| Crystal | Symmetry | Theory | Result | experimental value |
|---|---|---|---|---|
| NbCu3 | No. 63 | r2SCAN | fully quasi-harmonic mean linear thermal expansivity at T = 300 K computed with r2SCAN 11.8 ppm/°C; r²SCAN fraction of the positive part of CTE(300 K) compensated by modes with γi < 0 0.00 %; thermal stress σth per kelvin on Si (α from r2SCAN) 2.38 MPa/K | - |
| β-TaON | P21/c | r2SCAN | fully quasi-harmonic mean linear thermal expansivity at T = 300 K computed with r2SCAN 4.6 ppm/°C; r²SCAN fraction of the positive part of CTE(300 K) compensated by modes with γi < 0 0.00 %; lattice heat conductivity over linear thermal expansivity (λ_lat/α) at 300 K with the r2SCAN functional 5.41 MW/m | - |
| AgScTe2 | P-3m1 | r2SCAN+rVV10 | fully quasi-harmonic mean linear thermal expansivity at T = 300 K computed with r2SCAN 20.9 ppm/°C; r²SCAN fraction of the positive part of CTE(300 K) compensated by modes with γi < 0 0.00 %; adiabatic temperature rise per unit pressure at 300 K from dispersion-corrected r2SCAN 10.5 K/GPa | - |
| NaSrBi | No. 189 | r2SCAN | fully quasi-harmonic mean linear thermal expansivity at T = 300 K computed with r2SCAN 21.8 ppm/°C; r²SCAN fraction of the positive part of CTE(300 K) compensated by modes with γi < 0 0.00 %; adiabatic temperature rise per unit pressure at 300 K from r2SCAN 14.7 K/GPa | - |
| NiCuAl2 | P4/mmm | r2SCAN | fully quasi-harmonic mean linear thermal expansivity at T = 300 K computed with r2SCAN 13.9 ppm/°C; r²SCAN fraction of the positive part of CTE(300 K) compensated by modes with γi < 0 0.00 % | - |
| sillimanite (Al2SiO5) | Pnma | r2SCAN | fully quasi-harmonic mean linear thermal expansivity at T = 300 K computed with r2SCAN 3.0 ppm/°C; r²SCAN fraction of the positive part of CTE(300 K) compensated by modes with γi < 0 14 %; lattice heat conductivity over linear thermal expansivity (λ_lat/α) at 300 K with the r2SCAN functional 6.37 MW/m | linear thermal expansion coefficient 4.6 10⁻⁶/K (sillimanite, 298 to 873 K) |
| ScCoC2 | No. 129 | r2SCAN | fully quasi-harmonic mean linear thermal expansivity at T = 300 K computed with r2SCAN 7.5 ppm/°C; r²SCAN fraction of the positive part of CTE(300 K) compensated by modes with γi < 0 0.00 % | - |
| La2NiOs3 | No. 166 | r2SCAN | fully quasi-harmonic mean linear thermal expansivity at T = 300 K computed with r2SCAN 9.4 ppm/°C; r²SCAN fraction of the positive part of CTE(300 K) compensated by modes with γi < 0 1 %; abs(mean αL(300–1000 K) − 8 × 10⁻⁶/K) by r²SCAN 1.1 ppm/°C | - |
| sodalite-type tetracalcium trialuminate | - | r2SCAN | fully quasi-harmonic mean linear thermal expansivity at T = 300 K computed with r2SCAN 1.6 ppm/°C; r²SCAN fraction of the positive part of CTE(300 K) compensated by modes with γi < 0 63 % | - |
| Ra4Re6O19 | No. 197 | r2SCAN | fully quasi-harmonic mean linear thermal expansivity at T = 300 K computed with r2SCAN 5.7 ppm/°C; r²SCAN fraction of the positive part of CTE(300 K) compensated by modes with γi < 0 0.00 %; r2SCAN estimate of the isochoric thermal pressure slope dP_th/dT at high T 2.87 MPa/K | - |
| Pd3USe4 | No. 223 | r2SCAN | fully quasi-harmonic mean linear thermal expansivity at T = 300 K computed with r2SCAN 7.8 ppm/°C; r²SCAN fraction of the positive part of CTE(300 K) compensated by modes with γi < 0 14 %; r2SCAN estimate of the isochoric thermal pressure slope dP_th/dT at high T 2.14 MPa/K | - |
| delafossite copper gallium oxide | No. 166 | r2SCAN | fully quasi-harmonic mean linear thermal expansivity at T = 300 K computed with r2SCAN 7.0 ppm/°C; r²SCAN fraction of the positive part of CTE(300 K) compensated by modes with γi < 0 1 %; lattice heat conductivity over linear thermal expansivity (λ_lat/α) at 300 K with the r2SCAN functional 4.31 MW/m | - |
| YThB5 | No. 14 | r2SCAN | fully quasi-harmonic mean linear thermal expansivity at T = 300 K computed with r2SCAN 5.4 ppm/°C; r²SCAN fraction of the positive part of CTE(300 K) compensated by modes with γi < 0 0.00 %; thermal pressure slope ΔPth/ΔT from 300 to 1000 K (r2SCAN) 2.91 MPa/K | - |
| Cr2ZrVO6 | No. 146 | r2SCAN | fully quasi-harmonic mean linear thermal expansivity at T = 300 K computed with r2SCAN 4.9 ppm/°C; r²SCAN fraction of the positive part of CTE(300 K) compensated by modes with γi < 0 3 %; lattice heat conductivity over linear thermal expansivity (λ_lat/α) at 300 K with the r2SCAN functional 3.18 MW/m | - |
| ScTaMn3Co | No. 198 | r2SCAN | fully quasi-harmonic mean linear thermal expansivity at T = 300 K computed with r2SCAN 10.8 ppm/°C; r²SCAN fraction of the positive part of CTE(300 K) compensated by modes with γi < 0 0.00 %; r2SCAN estimate of the isochoric thermal pressure slope dP_th/dT at high T 3.45 MPa/K | - |
| Al8Si15As9 | P-4m2 | r2SCAN | fully quasi-harmonic mean linear thermal expansivity at T = 300 K computed with r2SCAN 3.9 ppm/°C; r²SCAN fraction of the positive part of CTE(300 K) compensated by modes with γi < 0 23 % | - |